RPBE gives Cr at the Σ19 (116)[1-10] STGB in bcc Mo (one solute per 0.61 nm² of boundary area) (remark: only its sign in r2SCAN was checked against measurements) a Rice-Wang change in the work of separation per solute atom (negative if embrittling) (solute left where the cleavage finds it) of 0.58 eV. harmonic transition-state theory on optB88-vdW//rev-vdW-DF2 gives the H2O* → OH* + H* step on the (211) facet of Rh precovered with 1.7 hfac per nm² (1.78 nm² cell, hfac: hexafluoroacetylacetonate) (remark: the same calculation in rev-vdW-DF2 missed its lab check on clean surfaces' barriers; the layer has a lower arrangement that the search missed; counts from the reactant's rearranged layer; the search may have missed a lower arrangement of the layer; any barrier to entering the layer is left out) a log10 of the reaction probability per collision from the gas (300 °C, if the layer doesn't block it) of -2.5. RPBE//r2SCAN+rVV10 predicts that the reaction Al(CF3COO)* + F* + CF3COOH(g) → Al(CF3COO)2* + HF(g) at the added Al atom (originally bonded to 5 F) on α-AlF3(01-12) + 1 AlF3 (1.92 nm² slab cell) (remark: not checked against measurements; a state may be metastable) has a reaction energy of the ligand's uptake of 0.04 eV. r2SCAN+rVV10 gives Ca adatom on free-standing O-doped 1H-WS2 monolayer (one upper-face S replaced by O) (remark: not checked against measurements; assumes that the spin changes freely) a barrier to pass through the sheet from where it lands (from above) of 7.22 eV and a barrier to pass through the sheet from where it lands (from below) of 6.43 eV. DD-PBE0 on HSE06 geometries gives Tc_Al in wurtzite AlN (charge +1, spin 1/2, about Cs symmetry, nucleus: Tc with 4 N at 1.90 to 2.07 Å, part of the defect and with the most spin) (remark: not checked against measurements) a quadrupole coupling eQVzz/h of ⁹⁹Tc of -44.9 MHz. GGA-PBEsol predicts that the band of the torsion of OH bonded to Hf (one mode per cell) at the reacting site before the step O-H* + O-Hf(OH)3* → (O)2Hf(OH)2* + H2O (earlier: HfCl4 binds at O-H and loses Cl as HCl, then H2O replaces the grafted group's Cl with OH, releasing HCl (three times)) on (0001)-oriented α-Al2O3 with a hydroxylated surface (15.3 bridging OH sites/nm²) (1.4 nm² per periodic cell) (remark: not checked against measurements; less sure, as it couples to atoms that were held) has an infrared intensity (per cell, field normal to the surface) of 26 km/mol. HSE06//r2SCAN+rVV10 gives the reaction H(g) → H(surface) on reconstructed, initially clean β-Si3N4(0001) surface with 4.0 adsorbed H atoms per nm² (1.50 nm² slab cell) (remark: not checked against measurements; its edge-sharing tetrahedra may be unusually reactive) a mean reaction energy (from zero up to this coverage) of -3.71 eV. optB88-vdW//rev-vdW-DF2 gives Al(CH3)2ClI* → Al(CH3)2Cl* + I* on Al/Cu-terminated θ-CuAl2(101) (remark: this method puts whole depositions too far uphill) a reaction energy (each species adsorbed separately) of -0.45 eV. HSE06 ΔSCF on r2SCAN+rVV10 geometries predicts that a surface Hf atom (bonded to 4 O and 2 F, and to F of the adsorbate; 1.0 Å below the adsorbate-free surface's top heavy atom) beside reacted ClF3 (split into ClF2 (on O) and F (on Hf)) on fluorinated monoclinic HfO2(001), with 7.6 bridging F per nm² (coverage 0.95 per nm²) (remark: its lab check passed, but had no case like this; one of several forms of this termination; the surface is metastable, as it has a lower form; other products may be lower; less sure for a transition metal in a compound) has a core-level Hf 4f7/2 binding-energy shift (relative to the substrate's own line) of 0.41 eV. r²SCAN predicts that Mg on Si's site in 3C-SiC (F-43m) (net spin 1 μB at charge -1 and 0 μB at charge -2) (remark: such values missed their lab check) has an effective phonon energy (charge -1, along the -1/-2 configuration coordinate) of 60 meV, a relaxation energy (charge -2, from the geometry of charge -1) of 0.36 eV, a Huang Rhys factor (charge -2, from the geometry of charge -1) of 4.6 and an effective phonon energy (charge -2, along the -1/-2 configuration coordinate) of 69 meV. DD-PBE0 on HSE06 geometries predicts that an Al_In-Mg_In pair in bixbyite In2O3 (charge 0, spin 1/2, on the In site with 6 O at a mean 2.18 Å and the In site with 6 O at a mean 2.19 Å, about C1 symmetry, nucleus: In with 6 O at 2.12 to 2.26 Å, 2.26 Å from the atom with the most spin) (remark: a lower, rearranged state exists) has a quadrupole coupling eQVzz/h of ¹¹⁵In of -170 MHz and a net spin on the atom (in its Voronoi cell) of -0.007 electrons. ωB97M-V//ωB97X-D3(BJ) predicts that the reactant-side complex in the gas-phase protolytic ligand exchange SnCl4 + CH3CH(CH3)OH → Sn(CH3CH(CH3)O)Cl3 + HCl (2S+1 = 1) (remark: not checked against measurements) has an enthalpy at 298 K relative to the separated reactants of -46.8 kJ/mol. r²SCAN predicts that a Ga atom (bonded to 4 O; 3.61 Å from the defect) at an O vacancy (charge +2; the missing O was bonded to 3 Ga; nearest metals Ga at 1.9 Å, Ga at 2.6 Å, Ga at 2.8 Å, Ga at 3.0 Å and Ga at 3.0 Å) in a-GaZnO (Ga:Zn = 5:1) (remark: not checked against measurements; a learned potential made the glass; includes a lasting rearrangement of the glass; without the cell's charged background, about 0.2 eV higher per unit of positive charge; with the core hole its sign may differ) has an initial-state Ga 1s binding-energy shift (relative to its element's mean in the defect-free film) of 0.08 eV and an initial-state Ga 1s binding-energy shift (relative to the same atom without the defect) of -0.17 eV. r2SCAN+rVV10 predicts that the etch step (*O)SiCl3 + HCl(g) → *OH + SiCl4(g) (HCl breaking the last Si-O back bond; once the site has reacted with 1 HCl) on α-quartz SiO2(0001) slab at a geminal hydroxyl coverage of 9.7 OH/nm² (A_cell = 1.44 nm²) (remark: not checked against measurements) has an adsorption energy before reaction (negative if bound) of -0.38 eV, a reaction energy (from the separated reactants to the separated products) of 0.09 eV, a reaction energy (from the separated reactants to the adsorbed products, before desorption) of -0.45 eV and a desorption energy of the gaseous product of 0.54 eV. r²SCAN gives Au (Fm-3m) (in shear on (111) along [1-10], other stresses relaxed) a distance between the Au-Au neighbours that the load stretches most (at 8.3% shear strain) of 3.044 Å, a distance between the Au-Au neighbours that the load stretches most (at 9.4% shear strain) of 3.066 Å, a distance between the Au-Au neighbours that the load stretches most (at 10.5% shear strain) of 3.090 Å and a distance between the Au-Au neighbours that the load stretches most (at 14% shear strain) of 3.166 Å. transition-state theory on r2SCAN+rVV10 with RPBE's prefactor predicts that a single In adatom at a close-packed step of fcc Co(100) (remark: this method missed its lab check on barriers; only a scale, as the barrier is under 3 kT) has a rate per path of hopping along the step's foot (400 °C) of 7.6e+10 s⁻¹. PBE0-D3(BJ) on r2SCAN+rVV10 geometries predicts that the reaction Sn-O + HBr → Sn-Br + H-O of one molecule with one Sn-O bond in amorphous-phase SnO2 (bond selected as typical, Sn–O distance 2.17 Å, first shell of 6 O for the attacked Sn and 3 Sn for the leaving O, Sn–O–Sn angles involving the bond 101°, 106°) (remark: the same calculation in r2SCAN+rVV10 missed its lab check on reaction energies; a learned potential made the glass; other bonds change too; the search is unsure in glasses with a metal; the molecule falls apart with no barrier) has a reaction energy (from the free gas and the empty glass, negative if favourable) of 0.94 eV. r2SCAN+rVV10 predicts that the reaction Ga* + Cl* + H2(g) → GaH* + HCl(g) at a top Ga atom (originally bonded to 3 N and 2 Cl) on GaN(0001) with 3 Cl per 4 outermost Ga atoms (1.05 nm² slab cell) (remark: not checked against measurements; the polar slab has an unscreened field) has a reaction energy of the ligand's uptake of 0.92 eV. r2SCAN-D4/SMD//B3LYP-D4 predicts that the wet-etch reaction in which aqueous OH⁻ breaks the Si-Si bond of silicon modeled as a SiH2(SiH3)-SiH3 cluster (6 additional explicit H₂O, etchant at 1 mol L⁻¹, associative reaction path) (remark: this method missed its lab check) has a Gibbs energy barrier at 25 °C (largest rise from the reactants or any minimum reached first) of 62.1 kJ/mol and a log10 of the Eyring rate per bond in s⁻¹ (25 °C, 1 mol/L of etchant) of 1.9. HSE06 ΔSCF gives an O atom (bonded to 3 Al at 1.77 to 1.86 Å; 3.1 Å from the defect's centre; 3.0 Å into the amorphous Al2O3 from the interface at the Si face (0001) of 4H-SiC) at an O vacancy (charge +2; 2.9 Å into the amorphous Al2O3 from the interface at the Si face (0001) of 4H-SiC) in a stack of Al2O3 on a 4H-SiC(0001) substrate (remark: atoms' shifts narrowly missed their lab check; one small model of the interface; includes a wider rearrangement of the stack; atoms move off their sites) a core-level O 1s binding-energy shift (relative to the same atom without the defect) of 2.05 eV. ωB97M-V//r2SCAN+rVV10 gives the ligand transfer F* + Hhfac → hfac* + HF, which hands hfac to a top Zr atom (originally bonded to 6 F) on (100) surface of β-ZrF4 (1.54 nm² slab cell) (remark: r2SCAN+rVV10 missed its lab check on barriers; a more strongly bound state lies off this path) an overall barrier (largest rise from any state to a later one, desorption included) of 0.75 eV. RPBE at r2SCAN's lattice predicts that a Ge_Zr-O_i pair in monoclinic ZrO2 (C1-symmetric defect at the 3-fold O site, q = +2) has a bond length O-O (the shortest at the defect) of 1.488 Å and a bond length O-O (the 2nd shortest at the defect) of 1.499 Å. rev-vdW-DF2 gives an ordered monolayer of the carboxylic acid C3H6O2 (R-COOH → RCOO* + ½ H2, R = ethyl) on bare Ag(111) (4.63 molecules per nm², 1 per cell) (remark: this kind of calculation missed its lab check; such changes were mostly too negative) a change in work function on coating of -0.16 eV. LC-ωPBE-D3(BJ)/SMD//B3LYP-D4 gives the cleavage by aqueous HF of the Sn–N bond in a SnF3-NHSn(OH)3 cluster modeling the oxidized surface of tin nitride (3 additional explicit water molecules, 1 M etchant, pathway in which the metal first binds the incoming group) (remark: this method missed its lab check; the change with temperature is unreliable; rough, as its top isn't a saddle; the metal has fewer neighbors than in many solids, so may react far more easily than its film; the metal may hold too few waters; ωB97M-V's barriers on metals are below measured ones; forms with a further bridge, which can be much lower, were left out) a log10 of the Eyring rate per bond in s⁻¹ (80 °C, 1 mol/L of etchant) of -2.0.